DFT results

With r2SCAN, we obtain for tetragonal Hf2VZn(110) surface (space group P4/mmm) (16.2 Å thick layer) a mean density of states in a window of roughly ±0.2 eV centred on E_F of 0.690 states/eV per atom, a spin polarization ratio near the Fermi energy of -23.41 % and a highest spin moment of any atom of 2.496 Bohr magnetons.

Calculations on the (001) surface of Mg3PdAu (space group Cmcm) (9.4 Å film) with r2SCAN yield a mean density of states in a window of roughly ±0.2 eV centred on E_F of 0.380 states/eV per atom.

Calculations on tetragonal Hf2ZrNbN4(100) surface (space group I-4m2) (4.5 Å thick layer) with HSE06 yield a mean density of states in a window of roughly ±0.2 eV centred on E_F of 0.331 states/eV per atom.

Calculations on triclinic Sn2HgBi2(001) surface (space group P-1) (11.5 Å thick layer) with OFR2 yield a mean density of states in a window of roughly ±0.2 eV centred on E_F of 0.566 states/eV per atom.

Calculations on the (101) surface of Sc3Ir2Ni (space group P4/mmm) (12.0 Å film) with PBEsol yield a mean density of states in a window of roughly ±0.2 eV centred on E_F of 0.472 states/eV per atom.

Calculations on orthorhombic Ba6Mg2In(100) surface (space group Fmmm) (6.1 Å thick layer) with BLYP yield a mean density of states in a window of roughly ±0.2 eV centred on E_F of 1.085 states/eV per atom.

With HSE06, we obtain for tetragonal TaGa2Al(100) surface (space group I4/mmm) (11.4 Å thick layer) a mean density of states in a window of roughly ±0.2 eV centred on E_F of 0.274 states/eV per atom.

With HSE06, we obtain for tetragonal Ru3Ir2NiAl2(110) surface (space group P4/mmm) (7.7 Å thick layer) a mean density of states in a window of roughly ±0.2 eV centred on E_F of 0.746 states/eV per atom.

Calculations on tetragonal Ag8Sb(100) surface (space group I4/mmm) (13.0 Å thick layer) with PBEsol yield a mean density of states in a window of roughly ±0.2 eV centred on E_F of 0.353 states/eV per atom.

Calculations on the (010) surface of SrAuIn (space group Pnma) (7.1 Å film) with r2SCAN yield a mean density of states in a window of roughly ±0.2 eV centred on E_F of 0.782 states/eV per atom.

With MS1, we obtain for orthorhombic SrMgAu(001) surface (space group Pnma) (8.9 Å thick layer) a mean density of states in a window of roughly ±0.2 eV centred on E_F of 0.646 states/eV per atom.

With BLYP, we obtain for ZrRhCuSi2 (space group I-4m2) a mean density of states in a window of roughly ±0.2 eV centred on E_F of 0.504 states/eV per atom.

With PBEsol, we obtain for the (100) surface of Ta2Pd (space group Fmmm) (12.7 Å film) a mean density of states in a window of roughly ±0.2 eV centred on E_F of 0.893 states/eV per atom.

Calculations on monoclinic ordered GaAs0.5Sb0.5(001) surface (space group P2_1) (10.9 Å thick layer) with r2SCAN yield a mean density of states in a window of roughly ±0.2 eV centred on E_F of 0.333 states/eV per atom.

With vdW-DF-cx, we obtain for orthorhombic Ti5VIr6(001) surface (space group Immm) (6.1 Å thick layer) a mean density of states in a window of roughly ±0.2 eV centred on E_F of 1.053 states/eV per atom.

Calculations on a film with its surfaces parallel to the (001) planes of NiCu (thickness ≈ 12 Å) with LDA yield a mean density of states in a window of roughly ±0.2 eV centred on E_F of 1.455 states/eV per atom, a spin polarization ratio near the Fermi energy of -48.10 % and a highest spin moment of any atom of 0.366 Bohr magnetons.

Calculations on trigonal Cu2HfP2 (space group P-3m1) with MS-PBEl yield a mean density of states in a window of roughly ±0.2 eV centred on E_F of 0.120 states/eV per atom.

Calculations on a film with its surfaces parallel to the (100) planes of Ta2WMn (roughly 9 Å in thickness, corresponding to a {110} face of the cubic parent) with HSE12s+SOC yield a mean density of states in a window of roughly ±0.2 eV centred on E_F of 0.588 states/eV per atom.

Calculations on monoclinic Ba2Al (space group C2/m) with HSE06 yield a mean density of states in a window of roughly ±0.2 eV centred on E_F of 0.922 states/eV per atom.

Calculations on rhombohedral La4AsTe3(10-10) surface (space group R-3m) (3.8 Å thick layer) with SG4 yield a mean density of states in a window of roughly ±0.2 eV centred on E_F of 1.127 states/eV per atom.

Calculations on tetragonal PtAgCu2 (space group P4/mmm) with rev-vdW-DF2 yield a mean density of states in a window of roughly ±0.2 eV centred on E_F of 0.357 states/eV per atom and a mean Fermi velocity ⟨v_F⟩ of 7.732 10⁵ m/s.

Calculations on orthorhombic TaPd3(100) surface (space group Pmmn) (6.8 Å thick layer) with HSE06 yield a mean density of states in a window of roughly ±0.2 eV centred on E_F of 0.309 states/eV per atom.

Calculations on tetragonal iron disilicide(001) surface (space group P4/mmm) (10.2 Å thick layer) with LDA yield a mean density of states in a window of roughly ±0.2 eV centred on E_F of 0.511 states/eV per atom.

Calculations on tetragonal Y2PtAg(110) surface (space group P4/mmm) (9.9 Å thick layer) with SCAN+rVV10 (remark: doubtful) yield a mean density of states in a window of roughly ±0.2 eV centred on E_F of 0.716 states/eV per atom.